Crystal & Space group & Case & Theory & Result \\
\hline
Ti$_2$Ag$_3$ & C2/m & - & hybrid DFT (HSE06) & calculated band gap 0.0 eV \\
Na$_2$TaBiO$_6$ & R3 & - & v2-sregTM & calculated smallest direct gap 1.979 eV \\
Cs$_2$NaAsBr$_6$ & Fm$\bar{3}$m & - & hybrid DFT (HSE06) & volume 35 Å³ per atom \\
MgCdS$_2$ & R3m & uniaxial strain ε = -0.5% along [0001] & hybrid DFT (HSE06) & calculated smallest direct gap 2.983 eV \\